DFT results

- amorphous SiO2 with 4.1 OH/nm², reaction O-[C3H9Si]* + WCl5 → O-WCl4* + [C3H9Si]Cl at a full inhibitor layer of (dimethylamino)trimethylsilane (bound by SiMe3(NMe2) + H* → SiC3H9* + C2H7N; 2.8 per nm²), less one molecule per cell,, 1.45 nm² cell: rev-vdW-DF2//r²SCAN+rVV10 (remark: not checked against measurements; an unconfirmed saddle; one patch of a glass that a learned potential made; the slab has a lower form) apparent activation energy relative to the separated reactants 1.08 eV, barrier height measured from the adsorbed state 1.73 eV